First-principles data

Compound	Symmetry	Theory	Remark	Mixing enthalpy with respect to Pnma CsPbI3 and Pnma RbPbI3 [meV atom⁻¹]
Cs3 I12 Pb4 Rb1	Pm, No. 6	r2SCANh+SOC	doubtful: it includes the strain energy of another functional's geometry	-0.105